Calculated properties

Ag1 Ca2 Ge1 (No. 123) by r²SCAN => interband ε2 (0.5 eV) 61, interband ε2 (0.75 eV) 32, interband ε2 (1 eV) 16, interband ε2 (1.25 eV) 16, interband ε2 (1.5 eV) 12, interband ε2 (2 eV) 12
Ca3Cu3(AsO4)4 (C2) by r²SCAN+U => nearest neighbours (As–O) 1.65 Å, nearest neighbours (Cu–O) 1.90 Å, nearest neighbours (Ca–O) 2.26 Å
Rh3 Si4 (No. 62) by r²SCAN => elastic constant (C11) 371 GPa, elastic constant (C12) 128 GPa, elastic constant (C13) 116 GPa, elastic constant (C22) 296 GPa, elastic constant (C23) 155 GPa, elastic constant (C33) 302 GPa
C8H17N5O5Zn (C2) by HSE => calculated band gap 6.1 eV